Simulation summary

Task: estimate the TASK result for Hf on Ga's site near the interface of amorphous HfO2 on amorphous InGaZnO4 (1.1 Å into the amorphous InGaZnO4 from interface 1, at a site bonded to 5 O) (remark: one site in one model; shallow levels aren't counted).
Answer: charge state stable throughout the band gap of amorphous InGaZnO$_{4}$ 1 e

Q: What does HISS give for silicon on the gallium site near the interface of a-SiO$_{2}$ on a-InGaZnO$_{4}$ (5-coordinated site (all O) in amorphous InGaZnO$_{4}$, 6.2 Å away from interface 2) (remark: one site in one model; shallow levels aren't counted)?
A: The charge state stable throughout the band gap of amorphous InGaZnO$_{4}$ is 1 e.